Computed values

1. Rb2SnF6 (space group P-3m1): DFT (LDA) calculated E_g^dir 4.935 eV
2. HfTaTiRuO8 (space group P-1): LAK (remark: doubtful: it includes the strain energy of another functional's geometry) enthalpy of mixing ΔH_mix from the C2/m end members HfTaTi2O8 and HfTaRu2O8 -42.18 meV per atom
3. Al6WNb (space group Cmmm, no. 65), neutral Al vacancy (site 2 of 3), 32-atom cell: DFT-PBEsol density of states within about 0.4 eV of the Fermi energy 0.178 states/eV per atom
4. FeCoNi (space group P3m1), (11-20) surface, 10.0 Å film: PET-OMat-S (machine-learned potential) specific surface energy 2.19 J/m^2
5. MgZn2O3 (space group P21): DFT-PBEsol lattice parameter a 3.261 angstrom, lattice constant b 5.186 angstrom, unit-cell edge length c 8.571 angstrom
6. Al2PAs (space group R3m, no. 160), (11-20) surface plane, 7.9 Å film: DFT-HSE06 ionization potential 6.02 eV
7. MgO, (001) film, about 8 Å thick, with Se for the outermost O: DFT (LDA) work function Φ 4.93 eV
8. Zn4Se2TeS (space group I-42m, no. 121), (100) surface plane, 14.2 Å film: HSE06@PBE calculated band gap E_g 1.37 eV
9. Ti3ZrSi8 (space group Amm2, no. 38), Ga incorporated on the Si sublattice (next to 4 Si and 4 Ti), 1 in 24: PET-OMat-S (machine-learned potential) energy of substitution 0.15 eV
10. Sb4Se3STe2 (space group Pm, no. 6): PET-MAD-S 1.6+D3(BJ) (machine-learned potential) volume per atom 28.4 Å³/atom
11. NiFeMn (space group P3m1, no. 156): vdW-DF-C09 density of states within about 0.2 eV of the Fermi energy 1.261 states/eV per atom, mean magnitude of the group velocity on the Fermi surface 2.835 10⁵ m/s
12. sodium metaniobate (space group R3c, no. 161), (11-20) surface plane, 11.0 Å film: DFT-PBEsol CBM depth below vacuum 3.93 eV